Computed values

## Co1 Fe1 O6 Sb1 (P-31c, #163)
r2SCAN+U shifted to the HSE06 gap results
theoretical onset above band gap: 0.05 eV
onset of direct absorption at 10 per μm: 2.46 eV
direct absorption at 589 nm: 2.5 per μm
efficiency of an ideal solar cell 0.5 μm thick by direct absorption: 22.3 %

## Ir1 Nb2 Si2 (C2/m, #12)
r2SCAN results
theoretical band gap with spin-orbit coupling: 0.00 eV

## Ba1 Ca1 Mn1 Te3 (Cmcm, #63)
r2SCAN+rVV10 results
elastic constant (C11): 66.5 GPa
elastic constant (C12): 26.6 GPa
elastic constant (C13): 14.8 GPa
elastic constant (C22): 49.4 GPa
elastic constant (C23): 15.7 GPa
elastic constant (C33): 51.5 GPa

## Ga1 Pt2 Sc4 Zn1 (R-3m, #166)
r2SCAN results
interband ε2 (3 eV): 10
interband ε2 (5 eV): 12